First-principles data

Al1 F6 Mg1 N1 O1(110) slab (space group Ima2) by r2SCAN+rVV10 => surface energy γ 0.65 J/m^2
VGe₂ (vanadium digermanide) (space group P6₂22), (0001) surface by r2SCAN meta-GGA => surface energy γ 1.42 J/m^2
As2 Pt1 Si2 (space group P2₁/c) by r2SCAN+rVV10 => calculated energy band gap 0.00 eV
cubic perovskite YRh₃B(111) slab by r2SCAN+rVV10 => surface energy γ 2.52 J/m^2
As2 Ge1 Si1 (space group R3m), temperature: 300 by r2SCAN+D4 => highest principal lattice thermal conductivity (LTC) at room temperature from an r2SCAN phonon BTE calculation 57.21 W/(m K), lattice contribution to the thermal conductivity at room temperature (directional average, single isotope per element, r2SCAN + BTE) 40.89 W/(m K), 4ph scattering rate Γ_4ph normalised by the total rate for heat-carrying modes at room temperature (BTE with r2SCAN force constants) 7.3 %, phonon mean-free-path at a normalised accumulated thermal conductivity of 0.5 at room temperature (Peierls–Boltzmann equation, r²SCAN) 209.6 nm, lattice thermal conductivity along the a axis at room temperature from the Boltzmann transport equation with r2SCAN 57.21 W/(m K), phonon thermal conductivity along b at room temperature from r²SCAN Boltzmann transport calculations 57.21 W/(m K)
Cd1 S2 Zn1 (space group P-4m2) by Boltzmann equation in the hybrid HSE06 => relative coherence contribution to the lattice thermal conductivity at room temperature (BTE, HSE06) 0.38 %, ratio of maximum to minimum directional lattice thermal conductivity at room temperature from the Boltzmann transport equation with HSE06 1.04, smallest principal value of the HSE06 BTE lattice thermal conductivity tensor at room temperature 15.38 W/(m K), HSE06-BTE average phonon linewidth normalized by frequency at room temperature 1.23 %, directionally averaged HSE06 κL at room temperature 15.8 W/(m K)
Be2 O7 Si2 Sr1 (space group Pmn2₁) by r2SCAN meta-GGA (remark: without LO-TO splitting) => highest-frequency Γ mode without LO–TO splitting 1059 1/cm
Ba4 Bi2 O12 Sc1 Ta1 (space group P2/m) by r2SCAN meta-GGA => calculated energy band gap 0.55 eV